Computed values

At the DFT (LDA) level, a neutral S self-interstitial in Mo2S3Se in No. 156 (24-atom cell, from the pure elements) (remark: doubtful: it includes the strain energy of another functional's geometry) shows a defect formation energy of 2.18 eV.
According to DFT-PBE, neutral N at an interstitial site in manganese sulfide in No. 119 (32-atom cell, Mn-rich) has a defect formation energy of 1.11 eV.
According to DFT (r2SCAN), a neutral Re-on-Ta antisite defect in ReTa in No. 65 (32-atom cell, Re-rich) has a defect formation energy of 0.23 eV.
According to MACE-MPA-0 (machine-learned potential), a neutral Ta vacancy in TaWS2Se2 in P3m1 (24-atom cell, from the pure elements) (remark: doubtful: it includes the strain energy of another functional's geometry) has a defect formation energy of 4.28 eV.